Calculations on monoclinic C8H10Mn3N8O10 (P21/c) with r²SCAN+rVV10 yield an elastic constant C11 of 63.4 GPa, an elastic constant C12 of 36.6 GPa, an elastic constant C13 of 33.5 GPa, an elastic constant C22 of 92.9 GPa, an elastic constant C23 of 29.8 GPa and an elastic constant C33 of 43.0 GPa.
Calculations on BaPbF6 (R-3m) with r2SCAN meta-GGA yield a rate of change of the band gap with pressure of 21.3 meV/GPa, a calculated band gap volume deformation potential of -1.16 eV, a calculated volume deformation potential of the minimum direct band gap of -1.16 eV and an inverse volume compressibility of 54.4 GPa.
With r2SCAN meta-GGA, we obtain for rhombohedral UCe3N6 (R-3) an electron effective mass along the c axis of 30 m₀.
Calculations on Sr2AgO2F (R-3m) with r2SCAN meta-GGA yield an average QTAIM charge of Ag of 0.38 e, an average QTAIM charge of Sr of 1.60 e, an average QTAIM charge of O of -1.34 e and an average QTAIM charge of F of -0.89 e.